First-principles data

ordered RbI0.25Cl0.75 [Pm-3m]
functional: PBEsol0
remark: doubtful: it includes the strain energy of another functional's geometry
excess enthalpy over a mechanical mixture of Fm-3m RbCl and Fm-3m RbI: 43.86 meV/atom

ordered RbI0.5Cl0.5 [P4/mmm]
functional: PBEsol0
remark: doubtful: it includes the strain energy of another functional's geometry
excess enthalpy over a mechanical mixture of Fm-3m RbCl and Fm-3m RbI: 49.72 meV/atom